Computed values

1. cubic strontium titanate [Pm$\bar{3}$m], K$_{Sr}$: DD-RSH-CAM (remark: the perfect host is probably unstable at 0 K; this charge state isn't settled) distance from the K atom to its nearest neighbour, O (charge +1) 2.74 Å, displacement of the K atom from the lattice site (charge +1) 0.02 Å